First-principles data

We ran DFT (r2SCAN) on ZrPd2O6 (P-31m) (+1% uniaxial strain along [1-100], other dimensions held) and found that its mean NN distance is 2.007 Å, its shortest Pd nearest-neighbour distance is 1.993 Å and its distance from Pd to its farthest first-shell neighbor is 1.996 Å.